DFT results

IrTi₃(110) slab (Fm3̄m, No. 225), film thickness 11.0 Å by rev-vdW-DF2 (remark: doubtful: it includes the strain energy of another functional's geometry) -> surface energy 2.27 J/m2
AuLaSrGe(110) slab (F4̄3m, No. 216), film thickness 7.9 Å by DFT-HSE06 (remark: doubtful: it includes the strain energy of another functional's geometry) -> surface energy 0.69 J/m2
MgScZrIr (F-43m), (110) surface, 4.7 Å film by SevenNet-l3i5+D3(BJ) (machine-learned potential) -> surface energy 1.11 J/m2
GaInPSb(010) slab (Cm, No. 8), film thickness 6.3 Å by DFT-r2SCAN -> surface energy 0.57 J/m2
Pt₄Ca₃Si₂(010) slab (C2/m, No. 12), film thickness 6.4 Å by rMS-RPBEl (remark: doubtful: it includes the strain energy of another functional's geometry) -> surface energy 1.05 J/m2
PbAgSeF(101) slab (P4/nmm, No. 129), film thickness 11.2 Å by DFT-r2SCAN -> surface energy 0.49 J/m2
MoW₂Ta₃(100) slab (P2/m, No. 10), film thickness 8.4 Å by r2SCAN+SOC (remark: doubtful: it includes the strain energy of another functional's geometry) -> surface energy 3.45 J/m2
Ti₅Te₄(110) slab (I4/m, No. 87), film thickness 14.3 Å by DFT-r2SCAN -> surface energy 0.40 J/m2
CrIrNi (P21/m), (010) surface, 8.3 Å film by vdW-DF-cx (remark: doubtful: it includes the strain energy of another functional's geometry) -> surface energy 3.14 J/m2
Sc₄Y(110) slab (I4/m, No. 87), film thickness 20.7 Å by PET-OMAD-S (machine-learned potential) -> surface energy 1.34 J/m2
AlCu₆(0001) slab (R3̄m, No. 166), film thickness 14.3 Å by DFT-r2SCAN -> surface energy 1.60 J/m2
NbYAsO(100) slab (P4/nmm, No. 129), film thickness 5.9 Å by DFT-HSE06 (remark: doubtful: it includes the strain energy of another functional's geometry) -> surface energy 1.67 J/m2
Fr5HF4 (I4/m), (100) surface, 9.7 Å film by DFT-HSE06 -> surface energy 0.14 J/m2
Al₃In₂P₄Sb(112̄0) slab (R3m, No. 160), film thickness 4.1 Å by sX-LDA (remark: doubtful: it includes the strain energy of another functional's geometry) -> surface energy 0.66 J/m2
MnNi3 (I4/mmm), (100) surface, 7.0 Å film by BEEF-vdW (remark: not the ground state; doubtful: it includes the strain energy of another functional's geometry) -> surface energy 2.00 J/m2
Y₃CBi(100) slab (P4/mbm, No. 127), film thickness 10.3 Å by DFT (LDA) (remark: doubtful: it includes the strain energy of another functional's geometry) -> surface energy 1.24 J/m2